transition-state theory on ωB97M-V//r2SCAN+rVV10 gives H2 adsorbed on SiOCH modeled as methylated amorphous SiO2 with 2.8 Si-CH3 and 1.4 OH groups per nm², following O-H* + MoOF4 → O-MoOF3* + HF (1.45 nm² periodic slab, gas held at 10 Pa) (remark: not checked against measurements; one patch of a glass that a learned potential made; the reference surface relaxed to a lower form; the slab may have a lower form) a log10 θ_eq of the intact molecule at 250 °C, neglecting reactions of -8.5.